First-principles data

PtSn2TiS8 [P2/m, #10], neutral H(i), 24-atom cell by r²SCAN+D3(BJ) -> largest host-atom relaxation distance 0.215 Å
calcite-type TiBO3, neutral N(i), 40-atom cell by r²SCAN -> largest host-atom relaxation distance 2.081 Å
rock-salt SrO [Fm-3m, #225], Ti(Sr), 1 in 16 by mBEEF -> substitutional energy 2.7 eV
Cu8Ti [I4/mmm, #139] by PET-OMat-S (machine-learned potential) -> shear modulus (VRH average) 39.42 GPa, Young's modulus (Voigt–Reuss–Hill average) 108.0 GPa, C11 199.8 GPa, C12 80.22 GPa, C13 132.3 GPa, C33 163.2 GPa
PdBa2S [Imma, #74] by GGA-PBEsol (remark: doubtful: the gap is so narrow that the bands may be crossed or inverted) -> calculated bandgap 0.1 eV
Nb8Ta [I4/mmm, #139], (100) face, 9.8 Å film by HSE (remark: doubtful: it includes the strain energy of another functional's geometry) -> surface formation energy 2.4 J m-2
TiSn2S2Se4 [P-3m1], Sc substituting for Ti, 1 in 4 by r²SCAN+D3(BJ) (remark: doubtful: the moment doesn't fit the electron count, so bands are partly filled on this k-mesh) -> M_tot per cell 0.556 μ_B, max. atomic spin moment ms 0.056 μ_B
CrB-type ScSi [Cmcm], (100) surface, 7.9 Å film by r²SCAN+D3(BJ)-ATM -> N(E) within ~0.2 eV of EF 0.838 states/eV per atom
Mo2W3Ta2 [C2/m, #12] by GGA-PBEsol -> N(E) within ~0.4 eV of EF 0.455 states/eV per atom, shear modulus (VRH average) 119.5 GPa, Young's modulus (Voigt–Reuss–Hill average) 313.4 GPa, isotropic Poisson ratio (VRH) 0.312
Fe2Al [I41/amd], (110) surface, 7.6 Å film by HSE -> calculated bandgap 0.0 eV
SnZn8Mg3 [P3m1, #156], neutral Zn(Mg) (next to 3 Mg, 1 Sn and 12 Zn), 36-atom cell by r²SCAN -> average outward breathing displacement of the defect's nearest neighbours -0.019 Å, largest host-atom relaxation distance 0.077 Å
TiSi2 [P3212] by HSE -> N(E) within ~0.4 eV of EF 0.311 states/eV per atom